Compound, Symmetry, Case, Method, Electronic density of states near the Fermi level (within about 0.2 eV) [states/eV per atom]
YPd2Al, No. 194, 3 GPa, optB86b-vdW, 0.551